compound; space group; functional; remark; result
CuPt-ordered In0.5Ga0.5Sb; -; PBE; doubtful; "isotropic shear modulus μ (Hill approximation) 21.80 GPa; aggregate Young's modulus Y (VRH) 55.28 GPa; ν_VRH 0.268; Vickers hardness (empirical model) 3.291 GPa; longitudinal wave speed cL in a polycrystal 3.588 km/s; vt (polycrystal) 2.020 km/s"
osmium ruthenium arsenide OsRuAs4; P2/m; PBE; -; "isotropic shear modulus μ (Hill approximation) 112.7 GPa; aggregate Young's modulus Y (VRH) 273.2 GPa; ν_VRH 0.212; longitudinal wave speed cL in a polycrystal 5.709 km/s; vt (polycrystal) 3.450 km/s"
Bi2O2BrI; P4mm; MACE-MPA-0+D3(BJ) (machine-learned potential); -; "isotropic shear modulus μ (Hill approximation) 22.93 GPa; aggregate Young's modulus Y (VRH) 54.43 GPa; C11 114.9 GPa; C12 51.14 GPa; C13 13.97 GPa; C33 13.35 GPa"
intermetallic AuAg2CuIn; R3m; PET-MAD-S 1.6 (machine-learned potential); -; "isotropic shear modulus μ (Hill approximation) 16.44 GPa; aggregate Young's modulus Y (VRH) 46.47 GPa; C11 96.38 GPa; C12 80.10 GPa; C13 79.79 GPa; C33 148.2 GPa"